First-principles data

Crystal & Space group & Functional & Total magnetic moment per atom [μB/atom] \\
\hline
Fe4Pd4Co5 & I4/m & DFT (r2SCAN) & 1.70 \\